Within HSE06, a (010) slab of monoclinic Fe3Pt2Ni [C2/m] (7.9 Å thick film) is found to have a calculated VBM–CBM gap of 0.00 eV.
A neutral Bi-on-Te antisite (site 4 of 5) in La4BiTe7 [P-4m2] (24-atom cell) was studied in r2SCAN+SOC (remark: doubtful), where its electronic DOS in a window of about ±0.4 eV centered on the Fermi energy equals 0.265 states/eV per atom.